- a free-standing (010) film of 6 cation layers cut from polar orthorhombic (Pca21) HfO2, polar axis c, 1×2 cell, bare: one-shot HSE06 on r²SCAN+rVV10 orbitals and geometries (remark: not checked against measurements) surface energy per unit area (mean of both faces) 1.93 J/m², relative energy ΔE referenced to monoclinic P21/c bulk 601.2 meV per cation, E(parent bulk) − E(monoclinic P21/c bulk) 71.9 meV per cation
- the gas-phase dissociative ionization e⁻ + MoF3Cl3 → MoF2Cl3⁺ + F + 2 e⁻: r²SCAN-D4//ωB97X-D3(BJ) (remark: not checked against measurements) 0 K thermochemical limit for the reaction 12.50 eV
- Σ5 (210)[001] symmetric tilt grain boundary in diamond-cubic Si: hybrid DFT (HSE06) (remark: from thin grains and few k-points, so it can be tenths of an eV off) computed Eg 1.27 eV, highest occupied level relative to the bulk VBM -0.06 eV, lowest unoccupied level measured from the bulk CBM 0.08 eV
- Ca-Zr co-doped wurtzite AlN with 4.17% Ca and 4.17% Zr on the cation sites, fully relaxed, one Al44Ca2Zr2N48 SQS, lowest unconstrained polarization switching pathway found for 48 f.u.: HSE06 on r²SCAN+rVV10 geometries computed E_gap (at the transition state) 4.48 eV
- amorphous InGaZnO4, Zn atom (bonded to 4 O; 3.47 Å from the defect) at an O vacancy (charge 0; the missing O was bonded to 2 Ga and 2 Zn; nearest metals Ga at 1.4 Å, Zn at 1.6 Å, Zn at 2.3 Å, Ga at 2.4 Å and Zn at 3.5 Å): DFT (r2SCAN) (remark: such values missed their lab check; a learned potential made the glass) C_Q (e²qQ/h) of ⁶⁷Zn -17.9 MHz, asymmetry parameter of the nuclear quadrupole interaction 0.69
- the fcc Rh(111) / Al-terminated θ-CuAl2(110) junction, listed from the bottom up, matched at 3:1 surface cells, strained by up to 2.6%, close-packed rows parallel: r²SCAN + Landauer transport (remark: this method missed its lab check on sharp joins of pure metals; an idealized interface; it has moments that may be an artifact) specific resistance for spin-up electrons 3.26 fΩ m², RA of the spin-down channel alone 3.34 fΩ m²
- amorphous SiO2 with 4.1 OH groups/nm², intact adsorbed SiF2, at a coverage of 0.69/nm²: r²SCAN on r²SCAN+rVV10 geometries (remark: one small patch, and a learned potential made the glass; the surface is metastable, as it has a lower form; at best metastable, as a reacted form is lower) adsorption-induced vacuum level shift ΔE_vac (relative to the surface without adsorbate) 0.46 eV
- gaseous Sn(NH2)2⁺, doublet, cation of: diamidotin: ωB97X-D3(BJ) shortest center-to-ligand Sn-N distance 1.968 Å, maximum centre-to-ligand Sn–N distance 2.304 Å, θ(N–Sn–N) 89 °